formula & case & theory & remark & zero-point vibrational energy (ZPVE) correction to the reaction energy for forming the separated products [eV] \\
\hline
2×1-reconstructed Si(001) with unrebonded SB steps, otherwise H-terminated & reaction CH3* + H* → CH4(g) (recombinative desorption) at two neighbouring atoms of a step's edge (Ge-CH3 and Ge-H), in-plane supercell area 4.73 nm² & r2SCAN+rVV10 & a state with two lone dangling bonds may have a lower, spin-polarized form; its electronic state is in doubt & 0.01 \\